First-principles data

- V-Ni-Pd compound VNiPd (space group Imm2): r2SCAN elastic constant (C11) 292 GPa, elastic constant (C12) 189 GPa, elastic constant (C13) 107 GPa, elastic constant (C22) 269 GPa, elastic constant (C23) 189 GPa, elastic constant (C33) 319 GPa
- V3SiC (space group Pnma): r2SCAN elastic constant (C11) 345 GPa, elastic constant (C12) 174 GPa, elastic constant (C13) 140 GPa, elastic constant (C22) 383 GPa, elastic constant (C23) 134 GPa, elastic constant (C33) 439 GPa
- bismuth nickel indium sulfide (BiNiIn2S6) (space group P21/m): r²SCAN+rVV10 elastic constant (C46) 1.1 GPa
- La4GeBiS2 (space group P2/m): r²SCAN+rVV10 elastic constant (C46) 19.8 GPa
- nickel palladium gold oxide (NiPdAu2O4) (space group C2/m): r²SCAN+U elastic constant (C11) 414 GPa, elastic constant (C12) 137 GPa, elastic constant (C13) 141 GPa, elastic constant (C22) 217 GPa, elastic constant (C23) 100 GPa, elastic constant (C33) 201 GPa
- Mg-In-Sn compound Mg2InSn2 (space group P4/mbm): r2SCAN elastic constant (C11) 53.8 GPa, elastic constant (C12) 50.8 GPa, elastic constant (C13) 26.1 GPa, elastic constant (C33) 108 GPa, elastic constant (C44) 11.1 GPa, elastic constant (C66) 20.0 GPa
- platinum aluminum silicide (Pt4AlSi) (space group P4/mmm): r2SCAN elastic constant (C11) 312 GPa, elastic constant (C12) 193 GPa, elastic constant (C13) 135 GPa, elastic constant (C33) 356 GPa, elastic constant (C44) 57.2 GPa, elastic constant (C66) 117 GPa
- Y-Fe-Al compound YFeAl3 (space group Pnma): r2SCAN elastic constant (C44) 83.3 GPa, elastic constant (C55) 50.4 GPa, elastic constant (C66) 72.8 GPa
- yttrium silver oxide (YAgO3) (space group Pbcm): r2SCAN elastic constant (C44) 52.3 GPa, elastic constant (C55) 18.7 GPa, elastic constant (C66) 73.0 GPa
- calcium bismuth oxide (Ca2BiO4) (space group Fd-3m): r2SCAN elastic constant (C11) 154 GPa, elastic constant (C12) 83.3 GPa, elastic constant (C44) 36.2 GPa
- lanthanum gold germanide (La4Au3Ge) (space group Pmm2): r2SCAN elastic constant (C44) 26.3 GPa, elastic constant (C55) 7.2 GPa, elastic constant (C66) 31.6 GPa
- Fe-Sn compound FeSn2 (space group C2/m): r2SCAN elastic constant (C11) 78.7 GPa, elastic constant (C12) 26.5 GPa, elastic constant (C13) 43.6 GPa, elastic constant (C22) 88.5 GPa, elastic constant (C23) 53.4 GPa, elastic constant (C33) 140 GPa
- La-Y-In-Ga compound LaYInGa (space group P4mm): r2SCAN elastic constant (C11) 76.3 GPa, elastic constant (C12) 49.3 GPa, elastic constant (C13) 50.3 GPa, elastic constant (C33) 78.8 GPa, elastic constant (C44) 43.7 GPa, elastic constant (C66) 47.7 GPa
- ErMoO4Cl (space group C2/m): r2SCAN elastic constant (C11) 161 GPa, elastic constant (C12) 46.4 GPa, elastic constant (C13) 70.9 GPa, elastic constant (C22) 169 GPa, elastic constant (C23) 29.1 GPa, elastic constant (C33) 132 GPa
- ordered Nb2W0.5Mo0.5 (space group Cmmm): r2SCAN elastic constant (C11) 280 GPa, elastic constant (C12) 145 GPa, elastic constant (C13) 209 GPa, elastic constant (C22) 312 GPa, elastic constant (C23) 144 GPa, elastic constant (C33) 279 GPa
- cobalt ruthenium phosphide (CoRuP4) (space group P2/m): r2SCAN elastic constant (C11) 391 GPa, elastic constant (C12) 143 GPa, elastic constant (C13) 90.6 GPa, elastic constant (C22) 267 GPa, elastic constant (C23) 55.1 GPa, elastic constant (C33) 469 GPa